Relaxed structures from a DFT study of Ge on Ga's site at the As core of the Lomer edge dislocation in GaAs (F-43m)

They can include metastable forms and reference structures, such as a clean host or a free molecule. Learned potentials proposed many of the starting structures, and made any amorphous part.

The defect in the dipole's cell (As280Ga279Ge, charge +1), relaxed in r2SCAN:
560
Lattice="19.9079 -20.1493 -2.0116 19.9108 20.1493 1.9971 0 0 16.0337" pbc="T T T"
Ga 19.954 -18.006 -0.007
As 22.044 -16.566 -0.009
As 18.076 -16.514 -0.009
Ga 20.44 -12.251 -0.008
Ga 24.431 -12.285 -0.01
Ga 16.547 -12.143 -0.01
Ga 12.619 -11.966 -0.03
As 26.51 -10.885 -0.01
As 18.53 -10.755 -0.006
As 22.451 -10.813 -0.009
As 10.615 -10.658 -0.005
As 14.635 -10.685 0.002
Ga 8.633 -6.668 -0.005
Ga 12.598 -6.667 -0.007
Ga 16.496 -6.563 -0.006
Ga 20.365 -6.476 -0.008
Ga 24.375 -6.47 -0.01
Ga 28.467 -6.38 -0.011
Ga 32.584 -6.38 -0.012
As 10.615 -5.358 -0.004
As 6.727 -5.221 -0.003
As 14.504 -5.221 -0.005
As 18.353 -5.038 -0.007
As 22.316 -5.028 -0.009
As 26.355 -4.976 -0.011
As 34.695 -4.976 -0.013
As 30.525 -4.854 -0.012
Ga 9.399 -1.235 -0.005
Ga 11.833 -1.236 -0.004
Ga 5.555 -0.821 -0.003
Ga 15.676 -0.821 -0.005
Ga 1.545 -0.744 -0.001
Ga 19.687 -0.744 -0.007
Ga 23.72 -0.701 -0.009
Ga 37.331 -0.701 -0.014
Ga 27.81 -0.62 -0.006
Ga 33.241 -0.619 -0.008
As 19.557 -19.406 1.997
Ga 18.286 -15.1 1.997
Ga 22.254 -15.143 1.996
As 20.321 -13.674 1.996
As 24.342 -13.738 1.994
As 16.465 -13.517 1.998
Ga 18.53 -9.36 1.997
Ga 22.453 -9.368 1.995
Ga 26.499 -9.395 1.994
Ga 10.615 -9.314 2
Ga 14.625 -9.326 1.998
As 8.604 -8.009 2.001
As 12.625 -8.009 1.999
As 16.577 -7.933 1.998
As 20.469 -7.9 1.996
As 24.462 -7.93 1.994
As 28.511 -7.876 1.993
Ga 10.615 -4.025 2
Ga 6.846 -3.86 2.001
Ga 14.386 -3.86 1.999
Ga 18.157 -3.625 1.997
Ga 22.125 -3.598 1.995
Ga 26.214 -3.524 1.993
Ga 34.837 -3.524 1.991
Ga 30.526 -3.366 1.993
As 8.791 -2.509 2
As 12.439 -2.51 2
As 5.121 -2.213 2.002
As 16.11 -2.212 1.999
As 20.046 -2.149 1.997
As 24.055 -2.119 1.995
As 36.995 -2.119 1.99
As 28.219 -2.027 1.992
As 32.832 -2.027 1.99
Ga 8.184 1.911 2.001
Ga 13.048 1.911 1.999
Ga 4.055 2.098 2.003
Ga 17.177 2.098 1.998
Ga 21.186 2.143 1.997
Ga 25.116 2.197 1.995
Ga 35.935 2.198 1.989
Ga 28.771 2.662 2.01
Ga 32.28 2.663 2.009
As 10.616 3.107 2
As 6.24 3.467 2.001
As 14.992 3.467 2
As 19.096 3.583 1.997
As 23.065 3.635 1.996
As 26.762 3.927 1.988
As 34.289 3.928 1.985
As 30.526 4.266 1.986
Ga 8.6 7.718 2.001
Ga 12.634 7.717 2
Ga 16.711 7.864 1.999
Ga 20.702 7.898 1.997
Ga 24.594 8.006 1.992
Ga 28.523 8.183 1.968
As 10.617 9.243 2
As 14.631 9.264 1.999
As 18.69 9.335 1.999
As 22.611 9.394 1.996
As 26.506 9.464 2.003
Ga 24.646 13.587 1.995
Ga 16.767 13.679 1.999
Ga 20.776 13.673 1.997
As 18.825 15.121 1.997
As 22.788 15.111 1.997
Ga 19.955 -18.007 4.001
As 22.044 -16.566 4
As 18.076 -16.514 4.002
Ga 20.439 -12.251 4.001
Ga 24.43 -12.285 3.999
Ga 16.547 -12.143 4.006
Ga 12.618 -11.966 4.029
As 26.51 -10.885 3.998
As 18.53 -10.755 4.001
As 22.451 -10.813 3.999
As 10.615 -10.658 4.006
As 14.635 -10.685 3.995
Ga 8.633 -6.668 4.007
Ga 12.598 -6.667 4.005
Ga 16.496 -6.563 4.002
Ga 20.365 -6.476 4
Ga 24.375 -6.47 3.998
Ga 28.466 -6.381 3.998
Ga 32.584 -6.381 3.997
As 10.615 -5.358 4.005
As 6.727 -5.221 4.005
As 14.504 -5.221 4.003
As 18.353 -5.038 4.001
As 22.316 -5.028 4
As 26.354 -4.976 3.998
As 34.696 -4.977 3.996
As 30.525 -4.857 3.997
Ga 9.399 -1.235 4.004
Ga 11.833 -1.236 4.005
Ga 5.555 -0.821 4.006
Ga 15.676 -0.821 4.003
Ga 1.545 -0.745 4.008
Ga 19.686 -0.744 4.001
Ga 23.719 -0.704 4
Ga 37.332 -0.704 3.995
Ga 27.799 -0.639 3.998
Ga 33.252 -0.638 3.996
As 7.749 0.53 4.006
As 13.481 0.531 4.003
As 3.678 0.695 4.007
As 17.553 0.695 4.002
As 21.582 0.743 4.001
As 25.617 0.814 4
As 35.435 0.815 3.994
As 29.281 1.322 3.998
As 31.77 1.323 3.997
Ga 10.616 4.633 4.004
Ga 6.401 4.91 4.005
Ga 14.832 4.909 4.004
Ga 18.887 5.006 4.002
Ga 22.855 5.049 4.001
Ga 26.669 5.277 3.998
Ga 34.383 5.277 3.996
Ge 30.526 5.564 3.997
As 8.58 6.213 4.005
As 12.652 6.213 4.004
As 16.798 6.411 4.003
As 20.82 6.474 4.001
As 24.675 6.631 3.999
As 28.513 6.84 3.998
As 32.539 6.84 3.997
Ga 10.617 10.746 4.004
Ga 14.643 10.754 4.004
Ga 18.689 10.781 4.003
Ga 22.612 10.789 4
Ga 26.517 10.822 3.999
As 16.679 12.219 4.003
As 20.672 12.249 4.001
As 24.564 12.216 3.999
As 12.631 12.273 4.004
Ga 22.985 16.524 4.001
Ga 19.017 16.551 4.002
As 21.096 18 4.001
As 19.557 -19.406 6.006
Ga 18.298 -15.098 6.007
Ga 22.26 -15.143 6.004
As 20.33 -13.674 6.005
As 24.346 -13.738 6.003
As 16.481 -13.52 6.008
Ga 18.53 -9.361 6.006
Ga 22.453 -9.368 6.003
Ga 26.499 -9.395 6.002
Ga 10.615 -9.319 6.019
Ga 14.622 -9.335 6.005
As 8.604 -8.013 6.01
As 12.625 -8.012 6.008
As 16.574 -7.937 6.003
As 20.469 -7.9 6.004
As 24.462 -7.93 6.003
As 28.511 -7.876 6.002
Ga 10.615 -4.026 6.01
Ga 6.846 -3.86 6.01
Ga 14.386 -3.86 6.008
Ga 18.157 -3.625 6.005
Ga 22.125 -3.598 6.004
Ga 26.214 -3.524 6.003
Ga 34.837 -3.524 6.001
Ga 30.526 -3.366 6.001
As 8.791 -2.51 6.008
As 12.439 -2.511 6.009
As 5.121 -2.213 6.01
As 16.11 -2.212 6.007
As 20.046 -2.149 6.005
As 24.055 -2.119 6.004
As 36.996 -2.119 5.999
As 28.219 -2.027 6.004
As 32.832 -2.027 6.002
Ga 8.184 1.91 6.01
Ga 13.048 1.911 6.008
Ga 4.056 2.097 6.011
Ga 17.177 2.098 6.006
Ga 21.186 2.143 6.005
Ga 25.117 2.197 6.006
Ga 35.936 2.198 6
Ga 28.772 2.662 5.986
Ga 32.281 2.662 5.985
As 10.616 3.107 6.009
As 6.24 3.467 6.01
As 14.992 3.467 6.008
As 19.096 3.583 6.006
As 23.065 3.635 6.006
As 26.763 3.927 6.009
As 34.289 3.928 6.007
As 30.526 4.266 6.008
Ga 8.6 7.718 6.009
Ga 12.634 7.717 6.008
Ga 16.711 7.864 6.007
Ga 20.702 7.898 6.006
Ga 24.594 8.005 6.007
Ga 28.523 8.182 6.028
As 10.616 9.242 6.009
As 14.631 9.264 6.008
As 18.69 9.335 6.007
As 22.611 9.394 6.004
As 26.506 9.464 5.996
Ga 24.646 13.586 6.004
Ga 16.768 13.678 6.007
Ga 20.776 13.673 6.006
As 18.826 15.121 6.006
As 22.788 15.111 6.005
Ga 19.956 -18.006 8.01
As 22.046 -16.566 8.008
As 18.078 -16.513 8.01
Ga 24.432 -12.284 8.007
Ga 20.442 -12.25 8.009
Ga 16.549 -12.14 8.012
Ga 12.633 -11.97 8.021
As 26.511 -10.884 8.007
As 18.534 -10.754 8.01
As 22.454 -10.812 8.008
As 10.615 -10.672 8.015
As 14.641 -10.678 8.012
Ga 8.632 -6.67 8.015
Ga 12.598 -6.67 8.013
Ga 16.495 -6.565 8.009
Ga 20.365 -6.476 8.008
Ga 24.375 -6.47 8.007
Ga 28.467 -6.38 8.006
Ga 32.584 -6.38 8.005
As 10.615 -5.361 8.013
As 6.727 -5.222 8.013
As 14.504 -5.222 8.012
As 18.352 -5.04 8.008
As 22.316 -5.028 8.008
As 26.355 -4.976 8.008
As 34.695 -4.976 8.006
As 30.525 -4.854 8.007
Ga 9.399 -1.236 8.013
Ga 11.833 -1.236 8.013
Ga 5.555 -0.821 8.014
Ga 15.676 -0.821 8.011
Ga 1.545 -0.745 8.016
Ga 19.687 -0.744 8.01
Ga 23.72 -0.702 8.008
Ga 37.331 -0.702 8.003
Ga 27.81 -0.62 8.003
Ga 33.241 -0.62 8.001
As 7.75 0.53 8.014
As 13.481 0.53 8.012
As 3.678 0.695 8.015
As 17.553 0.695 8.01
As 21.582 0.743 8.009
As 25.617 0.816 8.01
As 35.435 0.817 8.004
As 29.281 1.351 8.001
As 31.77 1.352 8
Ga 10.616 4.633 8.013
Ga 6.403 4.91 8.014
Ga 14.829 4.909 8.012
Ga 18.881 5.006 8.011
Ga 22.844 5.05 8.011
Ga 26.668 5.303 8.014
Ga 34.383 5.303 8.012
Ga 30.526 5.61 8.02
As 8.581 6.214 8.013
As 12.651 6.213 8.013
As 16.794 6.411 8.012
As 20.811 6.475 8.01
As 24.659 6.629 8.01
As 28.505 6.837 8.016
As 32.546 6.837 8.014
Ga 10.617 10.746 8.013
Ga 14.643 10.754 8.012
Ga 18.689 10.781 8.011
Ga 22.612 10.789 8.009
Ga 26.519 10.814 8.006
As 16.679 12.219 8.012
As 20.672 12.248 8.009
As 24.567 12.212 8.005
As 12.631 12.273 8.013
Ga 22.985 16.524 8.009
Ga 19.017 16.551 8.01
As 21.096 18 8.009
As 19.558 -19.406 10.014
Ga 18.298 -15.096 10.013
Ga 22.261 -15.142 10.012
As 20.331 -13.673 10.013
As 24.347 -13.737 10.011
As 16.481 -13.519 10.015
Ga 18.531 -9.36 10.014
Ga 22.455 -9.367 10.012
Ga 26.5 -9.394 10.011
Ga 10.615 -9.324 10.017
Ga 14.628 -9.328 10.015
As 8.605 -8.015 10.018
As 12.625 -8.014 10.016
As 16.579 -7.932 10.015
As 20.471 -7.9 10.013
As 24.464 -7.929 10.012
As 28.511 -7.875 10.011
Ga 10.615 -4.028 10.017
Ga 6.845 -3.861 10.018
Ga 14.386 -3.861 10.016
Ga 18.156 -3.627 10.013
Ga 22.126 -3.597 10.012
Ga 26.218 -3.518 10.01
Ga 34.833 -3.519 10.008
Ga 30.526 -3.359 10.009
As 8.791 -2.511 10.017
As 12.439 -2.512 10.017
As 5.121 -2.213 10.018
As 16.11 -2.213 10.015
As 20.045 -2.15 10.014
As 24.055 -2.118 10.013
As 36.995 -2.118 10.007
As 28.222 -2.018 10.009
As 32.829 -2.018 10.007
Ga 8.184 1.911 10.018
Ga 13.048 1.911 10.016
Ga 4.056 2.098 10.02
Ga 17.176 2.098 10.015
Ga 21.185 2.143 10.014
Ga 25.12 2.203 10.014
Ga 35.932 2.204 10.008
Ga 28.788 2.683 10.011
Ga 32.264 2.683 10.01
As 10.616 3.107 10.017
As 6.241 3.467 10.018
As 14.991 3.467 10.016
As 19.094 3.583 10.015
As 23.063 3.635 10.014
As 26.764 3.93 10.014
As 34.287 3.93 10.012
As 30.526 4.276 10.004
Ga 8.6 7.718 10.018
Ga 12.633 7.717 10.017
Ga 16.709 7.864 10.016
Ga 20.7 7.899 10.014
Ga 24.592 8.009 10.014
Ga 28.509 8.179 10.02
As 10.617 9.243 10.017
As 14.63 9.265 10.017
As 18.687 9.336 10.016
As 22.608 9.395 10.013
As 26.5 9.471 10.013
Ga 24.647 13.584 10.01
Ga 16.767 13.679 10.016
Ga 20.776 13.672 10.014
As 18.826 15.121 10.014
As 22.789 15.109 10.012
Ga 19.956 -18.006 12.017
As 22.046 -16.566 12.016
As 18.078 -16.513 12.016
Ga 24.432 -12.284 12.015
Ga 20.442 -12.25 12.017
Ga 16.549 -12.14 12.017
Ga 12.632 -11.97 12.011
As 26.511 -10.884 12.015
As 18.534 -10.754 12.019
As 22.454 -10.813 12.016
As 10.615 -10.672 12.02
As 14.641 -10.678 12.019
Ga 8.632 -6.67 12.021
Ga 12.598 -6.67 12.019
Ga 16.495 -6.565 12.021
Ga 20.366 -6.476 12.017
Ga 24.376 -6.468 12.015
Ga 28.467 -6.377 12.015
Ga 32.583 -6.378 12.014
As 10.615 -5.361 12.021
As 6.726 -5.222 12.022
As 14.504 -5.222 12.021
As 18.353 -5.039 12.019
As 22.316 -5.028 12.017
As 26.356 -4.972 12.015
As 34.694 -4.972 12.013
As 30.525 -4.851 12.014
Ga 9.399 -1.236 12.02
Ga 11.833 -1.236 12.021
Ga 5.555 -0.821 12.022
Ga 15.675 -0.821 12.02
Ga 1.545 -0.744 12.024
Ga 19.686 -0.744 12.018
Ga 23.721 -0.7 12.016
Ga 37.33 -0.7 12.011
Ga 27.813 -0.62 12.015
Ga 33.239 -0.62 12.013
As 7.75 0.53 12.022
As 13.48 0.53 12.02
As 3.678 0.695 12.024
As 17.552 0.695 12.019
As 21.582 0.743 12.017
As 25.618 0.816 12.017
As 35.434 0.817 12.011
As 29.281 1.345 12.015
As 31.77 1.346 12.013
Ga 10.616 4.633 12.021
Ga 6.404 4.91 12.022
Ga 14.829 4.909 12.021
Ga 18.88 5.007 12.019
Ga 22.844 5.052 12.018
Ga 26.672 5.307 12.015
Ga 34.38 5.308 12.013
Ga 30.526 5.581 12.014
As 8.582 6.213 12.022
As 12.651 6.213 12.021
As 16.793 6.411 12.02
As 20.81 6.476 12.018
As 24.659 6.63 12.016
As 28.514 6.833 12.015
As 32.538 6.834 12.013
Ga 10.617 10.747 12.022
Ga 14.642 10.755 12.021
Ga 18.687 10.782 12.02
Ga 22.61 10.79 12.017
Ga 26.513 10.82 12.016
As 16.678 12.22 12.021
As 20.67 12.249 12.018
As 24.562 12.217 12.016
As 12.63 12.274 12.022
Ga 22.985 16.522 12.018
Ga 19.016 16.552 12.019
As 21.096 17.999 12.018
As 19.557 -19.405 14.022
Ga 18.297 -15.098 14.02
Ga 22.26 -15.143 14.02
As 20.33 -13.674 14.021
As 24.346 -13.738 14.019
As 16.481 -13.52 14.021
Ga 18.53 -9.36 14.022
Ga 22.453 -9.367 14.02
Ga 26.499 -9.395 14.019
Ga 10.615 -9.319 14.016
Ga 14.622 -9.335 14.025
As 8.604 -8.013 14.027
As 12.625 -8.012 14.024
As 16.575 -7.937 14.026
As 20.469 -7.9 14.022
As 24.463 -7.929 14.019
As 28.511 -7.875 14.018
Ga 10.615 -4.026 14.024
Ga 6.845 -3.86 14.026
Ga 14.386 -3.86 14.024
Ga 18.157 -3.625 14.022
Ga 22.126 -3.597 14.021
Ga 26.218 -3.518 14.02
Ga 34.833 -3.518 14.018
Ga 30.526 -3.359 14.019
As 8.791 -2.51 14.025
As 12.439 -2.511 14.025
As 5.121 -2.213 14.027
As 16.11 -2.212 14.024
As 20.046 -2.148 14.022
As 24.055 -2.118 14.021
As 36.995 -2.118 14.016
As 28.222 -2.017 14.021
As 32.829 -2.017 14.019
Ga 8.184 1.91 14.026
Ga 13.047 1.911 14.024
Ga 4.056 2.097 14.028
Ga 17.176 2.098 14.023
Ga 21.185 2.143 14.021
Ga 25.12 2.203 14.019
Ga 35.932 2.204 14.014
Ga 28.788 2.683 14.018
Ga 32.264 2.683 14.017
As 10.616 3.107 14.025
As 6.241 3.467 14.026
As 14.991 3.467 14.025
As 19.094 3.583 14.023
As 23.063 3.635 14.021
As 26.764 3.93 14.016
As 34.287 3.93 14.014
As 30.526 4.276 14.024
Ga 8.6 7.718 14.026
Ga 12.633 7.717 14.025
Ga 16.709 7.864 14.024
Ga 20.7 7.899 14.022
Ga 24.592 8.009 14.018
Ga 28.509 8.179 14.01
As 10.617 9.243 14.026
As 14.63 9.265 14.025
As 18.687 9.336 14.024
As 22.607 9.395 14.021
As 26.5 9.471 14.02
Ga 24.647 13.584 14.022
Ga 16.766 13.681 14.024
Ga 20.775 13.673 14.023
As 18.825 15.122 14.023
As 22.788 15.11 14.023
As 7.75 0.53 16.031
As 13.481 0.531 16.028
As 3.678 0.695 16.032
As 17.553 0.695 16.027
As 21.582 0.744 16.026
As 25.617 0.817 16.024
As 35.435 0.818 16.018
As 29.281 1.351 16.029
As 31.771 1.352 16.027
Ga 10.616 4.633 16.03
Ga 6.403 4.91 16.031
Ga 14.829 4.909 16.029
Ga 18.881 5.006 16.027
Ga 22.844 5.05 16.024
Ga 26.668 5.302 16.016
Ga 34.383 5.303 16.014
Ga 30.526 5.61 16.007
As 8.581 6.214 16.03
As 12.651 6.213 16.029
As 16.794 6.411 16.028
As 20.811 6.475 16.026
As 24.659 6.629 16.023
As 28.505 6.836 16.015
As 32.547 6.837 16.013
Ga 10.617 10.747 16.03
Ga 14.643 10.754 16.029
Ga 18.688 10.781 16.028
Ga 22.612 10.789 16.025
Ga 26.519 10.814 16.026
As 16.679 12.22 16.028
As 20.672 12.249 16.027
As 24.567 12.212 16.028
As 12.631 12.274 16.029
Ga 22.984 16.524 16.026
Ga 19.016 16.552 16.027
As 21.095 18.001 16.026
